First-principles data

Formula & Symmetry & System & Functional & Remark & Result \\
\hline
bare α-Al2O3(0001) & - & ordered monolayer of the phosphonic acid C6H7O3P (R-PO(OH)2 → RPO3H* + H*, R = phenyl, H* on a surface anion), 3.41 molecules per nm², 2 per cell & rev-vdW-DF2 & this kind of calculation missed its lab check; such tilts were far too large; protons moved, so the layer isn't quite the equation's product; includes a rearrangement of the surface & mean tilt of the tails from the surface normal 18 degrees \\
the gas-phase dissociation MoCpBr⁻ → MoBr⁻ + Cp & - & - & ωB97M-V//ωB97X-D3(BJ) & not checked against measurements & dissociation energy at 0 K 3.54 eV \\
zinc blende ZnO & - & at zero stress & r2SCAN+rVV10 & - & lattice constant a 4.539 Å \\
aqueous ligand exchange reaction [SiO2(OH)2]²⁻ + C2H4O2 → [SiO2(C2H3O2)(OH)]²⁻ + H2O & - & ligand, in any protonation state: acetate & ωB97M-V/C-PCM//B3LYP-D4 with no outer waters & not checked against measurements, and ωB97M-V/SMD's mean absolute error on binding constants is 8.1 log units & log10 of the equilibrium constant at 25 °C 1.2 \\
aqueous reaction with reactants HF and SiH(OH)2(NHSiH3) and products SiH3(NH2) and SiHF(OH)2 & - & non-ionized species at 1 mol·L⁻¹ in pure water, solvent not modeled explicitly & ωB97M-V/SMD//B3LYP-D4 & checked against only a few measurements; the continuum hydrates HF too weakly & Gibbs energy of reaction at 25 °C -73.5 kJ/mol; electronic energy of reaction -65.8 kJ/mol \\
cristobalite-like germanium(IV) selenide & I-42d & interstitial F & r2SCAN+rVV10 with HSE06 band edges & a lower state may be missing & transition level above valence band (+1/-1) 0.95 eV; transition level below conduction band (+1/-1) 1.42 eV \\
porous organosilicate glass (SiCOH) with a CH3:Si ratio of 2:3 (Si27C18O45H54 model) & - & reaction Si-O + HCl → Si-Cl + H-O of one molecule with one Si-O bond, one representative site, d(Si–O) = 1.61 Å, ∠Si–O–Si = 149°, attacked Si bound to 4 O, leaving O to 2 Si & rev-vdW-DF2 on r2SCAN+rVV10 geometries & the same calculation in r2SCAN+rVV10 missed its lab check on reaction energies; the glass is a bond-switching model & reaction energy (from the free gas and the empty glass, negative if favourable) 0.62 eV \\
O interstitial near the amorphous Al2O3/amorphous InGaZnO4 interface & - & 3.9 Å into the amorphous InGaZnO4 from interface 1, bonded to 1 Ga + 2 O at charge +2, bonded to 1 Ga + 2 In at charge -2 & HSE06 & one site in one model; this method missed its lab check & isotropic O-17 hyperfine coupling of the atom with the most spin (charge state -1) -47.7 MHz \\
low quartz (silicon(IV) oxide) & - & Na–B defect pair (Na_i–B_Si), charge 0, atom: O with 1 B at 1.51 Å, 1 Si at 1.60 Å and 1 Na at 2.20 Å, 1.5 Å from the defect & PBEsol ΔSCF on r2SCAN geometries & such values missed their lab check & core-level O 1s binding-energy shift (relative to the perfect crystal) -0.81 eV \\
rearranged form of bare monoclinic HfO2(001), after replacing 8.5 O per nm² by S & - & reaction O(surface) + 1/2 S2(g) → S(surface) + 1/2 O2(g), surface area of 1.05 nm² per cell & r2SCAN+rVV10 & not checked against measurements; a rebuilt layer, which a real surface needn't reach & mean reaction energy (from zero up to this coverage) 1.89 eV \\
diamond cubic Si & Fd-3m & Ag on Si's site, charge 0, spin 1/2, about Cs symmetry, nucleus: Ag with 4 Si at 2.45 to 2.48 Å, part of the defect, 2.47 Å from the atom with the most spin & HSE06 & not the lowest state that a search found; not HSE06's ground state; may be spin-contaminated; sensitive to the k-mesh & net spin on the atom (in its Voronoi cell) 0.155 electrons; net s spin on the atom (in its PAW sphere) -0.003 electrons; net p spin on the atom (in its PAW sphere) 0.028 electrons; net d spin on the atom (in its PAW sphere) 0.028 electrons \\
4H-carborundum & - & Nb on the Si site, at the k site of Si, total magnetic moment 0 μ_B for q = +1 and 1 μ_B for q = 0 & DD-r2SCAN & - & mass-weighted displacement ΔQ between the charge states (+1/0) 1.05 amu^½ Å; largest displacement of an atom between the charge states (+1/0) 0.09 Å \\
amorphous indium gallium zinc oxide with an atomic ratio of In:Ga:Zn = 1:3:6 & - & Zn atom (bonded to 4 O; 3.87 Å from the defect) at an O vacancy (charge +2; the missing O was bonded to 1 Ga and 3 Zn; nearest metals Zn at 2.0 Å, Zn at 2.5 Å, Zn at 2.7 Å, Ga at 2.8 Å and Ga at 3.1 Å) & r2SCAN & not checked against measurements; a learned potential made the glass; includes a lasting rearrangement of the glass; without the cell's charged background, about 0.2 eV higher per unit of positive charge; with the core hole its sign may differ & initial-state Zn 1s binding-energy shift (relative to its element's mean in the defect-free film) -0.09 eV; initial-state Zn 1s binding-energy shift (relative to the same atom without the defect) -0.08 eV \\
aqueous [Ru(OH)2(H2O)4]⁺ & - & octahedral, doublet & ωB97M-V/SMD//B3LYP-D4 with no outer waters & - & Wiberg bond order from Ru to hydroxide 0.69; lowest Wiberg bond order from Ru to water 0.25; highest Wiberg bond order from Ru to water 0.31 \\
pristine Cu(111) & - & reaction RuCp2 → C10H9Ru* + H* (by C-H scission; RuCp2 = bis(cyclopentadienyl)ruthenium) at a full inhibitor layer of pyridine (bound by pyridine → C5H4N* + ½ H2; 4.7 per nm²), less one molecule per cell,, A = 1.48 nm² per cell & r2SCAN+rVV10 & - & reacting C-H distance at the transition state 1.69 Å; reacting H-Cu distance at the transition state 1.61 Å; reacting C-Cu distance at the transition state 2.06 Å \\
amorphous InGaZnO4 (cooled at 270 K/ps) & - & O atom (bonded to 1 In, 1 Ga and 1 Zn; 3.83 Å from the defect) (the lower in coupling of 2 such) at an O vacancy (charge +2; the missing O was bonded to 2 In and 1 Zn; nearest metals Zn at 2.0 Å, In at 2.5 Å, In at 2.6 Å, Zn at 2.8 Å and Zn at 3.0 Å) & LAK on r2SCAN geometries & such values missed their lab check; a learned potential made the glass; includes a lasting rearrangement of the glass; the sign means little, as η is near 1 & quadrupole coupling C_Q of ¹⁷O 4.08 MHz \\